Computed values

Off-center N on the Si site in TaSi$_{2}$ (tantalum silicide) (P6$_{2}$22) was studied in LAK + defect scattering theory (remark: not checked against measurements), where its average residual resistivity per at.% over crystal directions, dilute limit equals 68.3 μΩ cm per at.%.
dissociative electron attachment to gas-phase AsFBr2 yielding F⁻ and AsBr2 was studied in B2GP-PLYP-D3(BJ)//ωB97X-D3(BJ) (remark: not checked against measurements), where its 0 K thermochemical threshold energy equals 1.02 eV.
Within HSE06 on r2SCAN geometries, an O atom (neighbours Ga at 1.87 Å (which has 4 O), Ga at 1.91 Å (4 O), In at 2.22 Å (6 O), In at 2.46 Å (6 O); 2.22 Å from the defect) at an O vacancy (charge +2; the missing O was bonded to 1 In and 2 Ga; nearest metals Ga at 2.0 Å, In at 2.1 Å, Ga at 2.3 Å, Zn at 2.7 Å and In at 3.4 Å) in amorphous In-Ga-Zn oxide (In:Ga:Zn = 3:1:1) (remark: such values missed their lab check; a learned potential made the glass) is found to have a ¹⁷O quadrupolar coupling constant C_Q of 2.66 MHz and an EFG tensor asymmetry of 0.55.
Within HSE, interstitial O in zinc-blende GaAs (F-43m) (in its lowest form at each charge) is found to have a change in defect formation energy at -1.5% volumetric strain under hydrostatic deformation, charge state 0 of 92 meV, a change in defect formation energy at +1.5% volumetric strain under hydrostatic deformation, charge state 0 of -90 meV, a formation energy relative to the unstrained crystal at -2% biaxial strain in the (001) plane, most stable orientation, defect charge 0 of 130 meV and a change in defect formation energy at -1% strain under uniaxial stress along [110] for charge state 0, most favorable orientation of -3 meV.
Mo vacancy in MoSi2 (I4/mmm) was studied in PBEsol + dilute-defect thermodynamics (remark: not checked against measurements), where its effective E$_{f}$ of the defect in stoichiometric material at low T equals 2.43 eV.
Within rev-vdW-DF2, the (100) surface of RhSi (Pnma) (outer planes as cut: Rh2/Si/Si/Rh2 at depths of 0.0/1.0/1.8/2.8 Å, axes: 5.6 × 3.1 × 6.4 Å) (remark: not checked against measurements) is found to have an electron work function of 4.8 eV.
An O atom (neighbours Ga at 1.90 Å (which has 4 O), Ga at 1.91 Å (4 O), Ga at 2.00 Å (5 O); 2.62 Å from the defect) at an O vacancy (charge +1; the missing O was bonded to 3 Ga; nearest metals Ga at 1.8 Å, Ga at 1.8 Å, Ga at 1.9 Å, Ga at 3.4 Å and Ga at 3.5 Å) in am-Ga$_{2}$O$_{3}$ was studied in HSE06 on r2SCAN geometries (remark: a learned potential made the glass; this form is never the stable one in HSE06), where its l = 0 component of the spin population in the atom's PAW augmentation sphere equals 0.008 electrons and its on-site p spin magnetisation within the PAW radius equals 0.062 electrons.
Within r2SCAN+rVV10, the etch step (*Si)2(*SiH)CH + F2(g) → (*Si)2CHF + *SiHF (F2 breaking the C-Si dimer bond; C in place of the reacting Si atom) on Si(100)(2×1) with two H atoms per dimer (one on each Si) (supercell cross-section 1.18 nm²) (remark: its k-points omit Γ, so the gap may be too wide; the product probably lies well above its usual form) is found to have a calculated E$_{g}$ (thin slab with surface states, after the step, any gaseous product desorbed) of 1.70 eV.
Within r²SCAN, the C11b MoSi2(110) / C54 TiSi2(001) junction (listed from the bottom up, strained by up to 2.8%, close-packed rows parallel, with a the shortest axis and c the longest) (remark: an idealized interface) is found to have an interlayer spacing (between the lower MoSi2 and the upper TiSi2) of 2.17 Å, a shortest Si-Si distance (between the lower MoSi2 and the upper TiSi2) of 2.53 Å, a minimum interatomic distance d$_{min}$(Si–Ti) from the lower MoSi$_{2}$ slab to the upper TiSi$_{2}$ slab of 2.55 Å, a minimum interatomic distance d$_{min}$(Mo–Si) from the lower MoSi$_{2}$ slab to the upper TiSi$_{2}$ slab of 2.57 Å and a minimum interatomic distance d$_{min}$(Mo–Ti) from the lower MoSi$_{2}$ slab to the upper TiSi$_{2}$ slab of 3.15 Å.
Within r²SCAN, the CsCl-type NiAl(110) / about 10 Å of melt-quenched Ta2N / CsCl-type NiAl(110) junction (mean of 3 small samples, listed from the bottom up, close-packed rows parallel) (remark: this method missed its lab check; a learned potential made the glass; the film is partly ordered) is found to have a W$_{sep}$ (rigid) at the weakest rigid cut of 3.46 J m-2 and a work of separation after relaxation at the weakest rigid cleavage plane of 2.73 J m-2.
Within HSE, Hf$_{0.5}$Zr$_{0.5}$O$_{2}$:Ti (Pca2₁, Ti on 18.8% of cation sites) (zero external stress, one Hf$_{13}$Zr$_{13}$Ti$_{6}$O$_{64}$ SQS supercell, one domain, index 1 for the long axis and 3 for the polar axis, pointing along P relative to fluorite) (remark: not checked against measurements) is found to have an elastic constant C$_{11}$ of 111 GPa, an elastic constant C$_{22}$ of 348 GPa, an elastic constant C$_{33}$ of 338 GPa, an elastic constant C$_{23}$ of 99 GPa, an elastic constant C$_{13}$ of -3 GPa and an elastic constant C$_{12}$ of 43 GPa.
A15 Mo3Os (Pm-3n) (r2SCAN structure) was studied in GGA-PBEsol, where its average carrier speed at the Fermi level equals 4.23 ×10⁵ m/s.
The reaction Ru(chd)(CO)3 → Ru(chd)(CO)2* + CO (Ru(chd)(CO)3 = tricarbonyl(1,3-cyclohexadiene)ruthenium) at a full inhibitor layer of butanal (bound by butanal → C4H8O*; 0.9 per nm²) on amorphous Si3N4 with 4.3 NH2 and 4.3 NH per nm² (1.16 nm² cell, gas at 10 Pa) was studied in transition-state theory on optB88-vdW//r2SCAN+rVV10 (remark: not checked against measurements; an unconfirmed saddle; its edge-sharing tetrahedra may be unusually reactive; one patch of a glass that a learned potential made; the slab has a lower form; with estimated vibrations), where its Arrhenius activation energy E$_{a}$ with the adsorbed state as initial state, T = 250 °C equals 1.48 eV, its decadic logarithm of the rate coefficient in s⁻¹ for reaction out of the adsorbed state at 250 °C equals -1.2, its log10 of the reverse rate constant in s⁻¹ at 250 °C equals 6.1 and its decadic logarithm of the reaction probability per incident molecule at 250 °C equals -10.8.
A Zn atom (bonded to 4 O; 3.97 Å from the defect) at an O vacancy (charge 0; the missing O was bonded to 1 In, 2 Ga and 1 Zn; nearest metals Zn at 1.5 Å, Ga at 1.7 Å, Ga at 2.3 Å, In at 2.4 Å and Ga at 3.7 Å) in low-density a-InGaZnO$_{4}$ (ρ = 5.53 g/cm³) was studied in LAK on r2SCAN geometries (remark: such values missed their lab check; a learned potential made the glass), where its C_Q(⁶⁷Zn) equals 24.6 MHz.
Within r2SCAN+rVV10 with PBEsol's Born charges and ε∞, (Al + Ta)-doped rutile TiO$_{2}$ (8-f.u. cell, Ti sites substituted with 1 Al and 1 Ta) ((110)-oriented film constrained to the MoO$_{2}$ lattice, most stable arrangement tested, Cm phase, ideal rutile frame with a ≤ b, single-domain state at fixed strain and 0 K) (remark: this method missed its lab check; for one orientation of the dopants; the cell is polar, so this may be a frozen ferroelectric's response; undoped rutile TiO2 comes out much too soft) is found to have a lowest principal value of the static dielectric constant κ of 38.0, an intermediate principal static relative permittivity of 61.8 and a largest principal static dielectric constant of 79.3.
Within HSE06 on r2SCAN+rVV10 geometries, Ca-doped, O-deficient Pca2_1 Hf$_{0.5}$Zr$_{0.5}$O$_{2}$ with Ca on 3.12% of cation sites and O vacancies on 1.56% (charge-compensating) plus 1.56% (uncompensated) of the O sites (fully relaxed, one Zr$_{16}$Hf$_{15}$CaO$_{62}$ SQS, uniform switching through the tetragonal P4_2/nmc structure) (remark: not checked against measurements) is found to have a polarization reversal barrier of 47.4 meV per formula unit.